Computed values

With r2SCAN+rVV10, we obtain for Pb3SnTe4 in #123 a per-atom electron population of the occupied Pb(6s) states of 1.9, a VBM-referenced center of mass of the occupied Pb 6s partial DOS of -8.07 eV, a per-atom electron population of the occupied Pb(6p) states of 1.8, a per-atom electron population of the occupied Sn(5s) states of 1.9, a VBM-referenced center of mass of the occupied Sn 5s partial DOS of -6.32 eV and a per-atom electron population of the occupied Sn(5p) states of 1.9.

Calculations on Y6CP2Se3 in #12 with DFT-r2SCAN yield a per-atom electron population of the occupied Y(4d) states of 2.0, a per-atom electron population of the occupied C(2p) states of 3.4, a mean energy of the filled carbon 2p states measured from the Fermi level of -2.12 eV, a per-atom electron population of the occupied P(3p) states of 4.0, a mean energy of the filled phosphorus 3p states measured from the Fermi level of -3.27 eV and a per-atom electron population of the occupied Se(4p) states of 4.7.

Calculations on ordered Mg1.5Zn1.5Ag in #47 with DFT-r2SCAN yield an Ag 4d partial density of states at the Fermi level per eV per Ag atom of 0.025 and a Zn 3d partial density of states at the Fermi level per eV per Zn atom of 0.004.

With DFT-r2SCAN, we obtain for MnFe14Ge in Cmmm a net spin moment of 2.5 Bohr magnetons per atom.

With DFT-r2SCAN, we obtain for Ca2LaMg in #99 a real part of the dielectric function at 633 nm of -9.7 and an imaginary permittivity ε″ at 633 nm of 11.

Calculations on Ni6GaSi in #123 with DFT-r2SCAN yield a N(E_F) of 0.63 per eV per atom.

Calculations on Pu3Au4Al2 in #12 with DFT-r2SCAN yield a nearest-neighbour bond length d(Au–Al) of 2.59 Å and a nearest-neighbour bond length d(Pu–Au) of 3.06 Å.

Calculations on Ca4Mg3Ag in P4/mmm with DFT-r2SCAN yield a real part of the dielectric function at 633 nm of -6.3 and an imaginary permittivity ε″ at 633 nm of 7.1.

Calculations on ZnMnSnO4 in #91 with r2SCAN+U yield a mean Bader charge on zinc atoms of 1.38 e, a mean Bader charge on manganese atoms of 1.56 e, a mean Bader charge on tin atoms of 2.35 e and a mean Bader charge on oxygen atoms of -1.32 e.

With DFT-r2SCAN, we obtain for V2Mn3Ga3 in #71 a net spin moment of 0.4 Bohr magnetons per atom.

Calculations on KNpSnCl6 in P-31c with r2SCAN+rVV10 yield a nearest-neighbour bond length d(Np–Cl) of 2.75 Å, a nearest-neighbour bond length d(Sn–Cl) of 2.83 Å and a nearest-neighbour bond length d(K–Cl) of 3.10 Å.

Calculations on BaCuAgSb2 in P4/nmm with r2SCAN+rVV10 yield a L* value of 68, an a* value of 1, a b* coordinate in CIELAB colour space of -7 and a CIELAB chroma of 7.

With DFT-r2SCAN, we obtain for ZrFe4Zn8 in #139 a (ρλ)_max (worst transport axis) of 16.8 ×10⁻¹⁶ Ω m².

Calculations on CaScAuSn in F-43m with DFT-r2SCAN yield a Drude plasma energy ħΩ_p of 4.10 eV, a Fermi-surface rms average of v_F of 5.56 ×10⁵ m/s and a product of resistivity and mean free path of 18.2 ×10⁻¹⁶ Ω m².

With DFT-r2SCAN, we obtain for ScAg2Zn in #216 a spectral reflectance R(λ) at 450 nm of 38 %, a spectral reflectance R(λ) at 550 nm of 47 %, a spectral reflectance R(λ) at 633 nm of 54 % and a spectral reflectance R(λ) at 650 nm of 58 %.

Calculations on Rb2ThPaTe4 in #10 with r2SCAN+rVV10 yield a volume per atom of 37 Å³ per atom.

Calculations on NH4CuPO4·H2O in #31 with r2SCAN+rVV10 yield a m_e*[100] of 2.1 m_0 and a conduction-band effective mass along c of 6.5 m_0.

Calculations on Ca6Ni5O15 in #4 with r2SCAN+U yield a single-crystal elastic constant C46 of 4.4 GPa.

With r2SCAN+rVV10, we obtain for Rb3TbAc2Se6 in #12 an effective mass of electrons along the crystallographic b axis of 0.50 m_0, a m_e* (⊥ bc) of 0.54 m_0 and a conduction-band effective mass along c of 0.67 m_0.

With r2SCAN+rVV10, we obtain for RbGaCl4 in Pnma a splitting of the top two valence bands of 0.00 eV.

With DFT-r2SCAN, we obtain for TmBi2O4Cl in #123 a shear modulus of 43.5 GPa, a Young modulus of 111 GPa, a Poisson ratio of 0.27, a calculated density of 8.68 g/cm^3, an incompressibility K of 71.5 GPa and a universal anisotropy index A^U of 1.9.

With DFT-r2SCAN, we obtain for Ba2LaBiO6 in #87 a calculated density of 7.00 g/cm^3.

With DFT-r2SCAN, we obtain for HfTi2Ni3PdAs4 in #6 a formation energy of -0.8 eV atom⁻¹.

With DFT-r2SCAN, we obtain for La6ScGe2S14 in #143 a volume per atom of 24 Å³ per atom.